r²SCAN+rVV10 run on Ge2Sc2Se5 in No. 160 finished: elastic constant C33 = 31.76 GPa, elastic constant C44 = 12.99 GPa, Poisson's ratio (Hill average) = 0.239
GGA-PBEsol run on PtCu4 in I4/m finished: elastic constant C33 = 232.4 GPa, elastic constant C44 = 85.05 GPa, Poisson's ratio (Hill average) = 0.363, longitudinal speed of sound in a polycrystal = 4.666 km/s, transverse speed of sound in a polycrystal = 2.162 km/s, elastic Debye temperature = 315.2 K